First-principles data

a single Cu adatom at a close-packed step of Pd(100)
functional: transition-state theory on RPBE with PBEsol's prefactor
remark: the same calculation in r2SCAN+rVV10 missed its lab check on barriers; the slab's magnetism may be an artefact; the prefactor is assumed, and may be tenfold off
exchange rate per path for step descent at 25 °C: 20 s⁻¹
exchange rate per path for step descent at 100 °C: 3700 s⁻¹
exchange rate per path for step descent at 250 °C: 1.4e+06 s⁻¹
exchange rate per path for step descent at 400 °C: 3.8e+07 s⁻¹

single Mg atom adsorbed at an A-type, square-microfaceted step of Co(0001)
functional: transition-state theory on r2SCAN+rVV10 with RPBE's prefactor
remark: this method missed its lab check on barriers; the prefactor is assumed, and may be tenfold off
exchange rate per path for step descent at 25 °C: 0.15 s⁻¹
exchange rate per path for step descent at 100 °C: 62 s⁻¹
exchange rate per path for step descent at 250 °C: 57000 s⁻¹
exchange rate per path for step descent at 400 °C: 2.5e+06 s⁻¹

a single Sb adatom at a B step (with a triangular microfacet) of Ru(0001)
functional: transition-state theory on r2SCAN+rVV10 with PBEsol's prefactor
remark: this method missed its lab check on barriers; the program warned about an electronic state; the slab's magnetism may be an artefact; the prefactor is assumed, and may be tenfold off
exchange rate per path for step descent at 25 °C: 0.014 s⁻¹
exchange rate per path for step descent at 100 °C: 9.7 s⁻¹
exchange rate per path for step descent at 250 °C: 17000 s⁻¹
exchange rate per path for step descent at 400 °C: 1e+06 s⁻¹

lone Fe adatom on stepped Ir(111) at the B step (triangular microfacet)
functional: transition-state theory on RPBE with r2SCAN+rVV10's prefactor
remark: the same calculation in r2SCAN+rVV10 missed its lab check on barriers; the prefactor is assumed, and may be tenfold off
exchange rate per path for step descent at 25 °C: 0.46 s⁻¹
exchange rate per path for step descent at 100 °C: 170 s⁻¹
exchange rate per path for step descent at 250 °C: 150000 s⁻¹
exchange rate per path for step descent at 400 °C: 6.3e+06 s⁻¹